Calculated properties

When SrTiO3 (R3m) is calculated with GW (G₀W₀@PBE), the calculated band gap is 3.5 eV. In the lab, SrTiO3 (cubic perovskite) shows a band gap of 3.25 eV (indirect).
We ran HSE06@PBE on LuAlO3 (R3c) and found that its calculated band gap is 7.1 eV.
When LiMnPO4 (P-42_1m) is calculated with r2SCAN0 (remark: not the ground state), the calculated band gap is 5.9 eV.
When Fe3SnSi (R3m) (-1% isotropic strain within the (0001) plane) is calculated with DFT-PBE, the calculated band gap is 0.0 eV.
When Ba3P2As4I4 (P3m1) is calculated with AM05 (remark: doubtful: it relaxed to a cell whose proportions differ from the given one's by over 8%), the calculated band gap is 0.0 eV.
We ran DFT-PBE on SnGe (P63mc) (at 0.5 GPa) and found that its calculated band gap is 0.0 eV.
When Mo4SSe7 (Pm) (+2.4% uniaxial deformation along [100]) is calculated with DFT (LDA), the calculated band gap is 0.6 eV.
When SrSc2ZrO6 (P4/mmm) is calculated with DFT-PBEsol, the calculated band gap is 1.4 eV.
When CsCu3S2 (P-3m1) (-4.5% uniaxial strain along [1-100], other dimensions held) is calculated with DFT-PBE, the calculated band gap is 1.6 eV.
We ran DFT-r2SCAN on a 2D sheet of Ge4SSe7 and found that its calculated band gap is 0.0 eV.
We ran SCAN on Ba6GeSnO2 (P4/mmm) (keeping the Ba6PbSnO2 lattice) and found that its calculated band gap is 0.0 eV.
When SrHfP2 (R-3m) (P = 1.5 GPa) is calculated with DFT-r2SCAN, the calculated band gap is 0.0 eV.
When MgSnZn2O4 (P-42m) (+1.6% uniaxial strain along [001], other dimensions held) is calculated with DFT-PBEsol, the calculated band gap is 0.7 eV.
We ran PBE0@PBE on CaZnSi2O6 clinopyroxene (strained +1.5% in shear between [100] and [010]) and found that its calculated band gap is 7.1 eV.
When TaSi2 (Fddd) is calculated with SCAN, the calculated band gap is 0.0 eV. Experiment gives TaSi2 (P6222) a band gap of 0 eV (a metal, no gap).
When Hf3SnO8 (I-42m) is calculated with DFT-HSE06, the calculated band gap is 5.4 eV.
When HfNbSi2C4 (P3m1) (-0.75% uniaxial deformation along [0001]) is calculated with optB88-vdW, the calculated band gap is 0.0 eV.
We ran DFT-PBE on hexagonal YAlO3 (P6_3/mmc) and found that its calculated band gap is 3.7 eV.
When soda niter (NaNO3) (strained +2.25% in shear between [0001] and [11-20]) is calculated with DFT-PBEsol, the calculated band gap is 3.0 eV.
We ran DFT-r2SCAN on Hf2Si2PI (P4mm) and found that its calculated band gap is 0.0 eV.
We ran LDA (VWN) on MoReS4 (P-6m2) (on the lattice of MoReSe4) and found that its calculated band gap is 0.0 eV.
When BeZnO2 (Pmn2_1) (-3% isotropic strain within the (001) plane) is calculated with HSE06@PBE, the calculated band gap is 4.1 eV.
When InB2AlN4 (P3m1) is calculated with PBE0@PBE, the calculated band gap is 2.8 eV.
We ran DFT-PBE on Zr4Cr2C3N3 (P4mm) (magnetic ordering: ferromagnetic) and found that its calculated band gap is 0.0 eV.